Computed values

amorphous InGaZnO4 of low density (5.53 g/cm³), Zn atom (bonded to 4 O; to 3 O without the defect; 3.53 Å from the defect) at an O vacancy holding one H (charge +1; as H on metal; the missing O was bonded to 2 In, 1 Ga and 1 Zn; nearest metals Ga at 1.8 Å, In at 2.2 Å, In at 2.6 Å, Zn at 3.6 Å and Zn at 3.7 Å); r2SCAN (remark: such values missed their lab check; a learned potential made the glass; includes a lasting rearrangement of the glass); zinc-67 quadrupolar coupling C_Q: -32.7 MHz; quadrupole asymmetry parameter η: 0.56